Calculated properties

[r2SCAN+D4] 3R-Ta2CS2: net magnetic moment = 0.00 μB/atom